{"formula": "Cu2SiO3", "sg": "Imm2", "xc": "DFT-r2SCAN", "electron mass (along b) [m_e]": 0.50, "electron mass (along a) [m_e]": 0.58, "electron mass (along c) [m_e]": 0.86}
{"formula": "Li3PmHo2Te6", "sg": "C2/m", "xc": "r2SCAN+rVV10", "electron mass (along a) [m_e]": 0.36, "electron mass (along b) [m_e]": 0.36, "electron mass (normal to the ab plane) [m_e]": 0.47}
{"formula": "rubidium tetraperoxomolybdate(VI) (Rb2Mo(O2)4)", "sg": "P2_1/c", "xc": "DFT-r2SCAN", "electron mass (along a) [m_e]": 17, "electron mass (along b) [m_e]": 26}
{"formula": "K2MoF6", "sg": "P-3m1", "xc": "r2SCAN+U", "electron mass (in the ab plane) [m_e]": 13, "electron mass (along c) [m_e]": 7.3}
{"formula": "C15H8F3NO2", "sg": "Cc", "xc": "r2SCAN+rVV10", "electron mass (along c) [m_e]": 2.7, "electron mass (along b) [m_e]": 3.3}
{"formula": "Ac3Ta2O2N5", "sg": "I4/mmm", "xc": "DFT-r2SCAN", "electron mass (in the ab plane) [m_e]": 0.14}
{"formula": "TeSe2", "sg": "C2/m", "xc": "r2SCAN+rVV10", "electron mass (along b) [m_e]": 0.21, "electron mass (at 8° from c) [m_e]": 0.29, "electron mass (at 8° from the normal to the bc plane) [m_e]": 0.45}
{"formula": "YVW2O8", "sg": "P2/c", "xc": "r2SCAN+U", "electron mass (at 5° from c) [m_e]": 2.1, "electron mass (along b) [m_e]": 4.4, "electron mass (at 5° from the normal to the bc plane) [m_e]": 15}
{"formula": "Y6IrBr10", "sg": "P-1", "xc": "r2SCAN+rVV10", "electron mass (at 10° from [01−1]) [m_e]": 5.6, "electron mass (at 14° from [1−1−1]) [m_e]": 9.4, "electron mass (at 15° from [111]) [m_e]": 15}
{"formula": "Rb2VCl4F2", "sg": "C2/m", "xc": "r2SCAN+U+rVV10", "electron mass (along b) [m_e]": 18, "electron mass (along a) [m_e]": 24}
{"formula": "K2Ag2GeS4", "sg": "Fddd", "xc": "DFT-r2SCAN", "electron mass (along c) [m_e]": 0.28, "electron mass (along b) [m_e]": 0.32, "electron mass (along a) [m_e]": 0.36}
{"formula": "HfP2S6", "sg": "Fdd2", "xc": "r2SCAN+rVV10", "electron mass (along c) [m_e]": 0.96, "electron mass (along a) [m_e]": 1.8, "electron mass (along b) [m_e]": 10}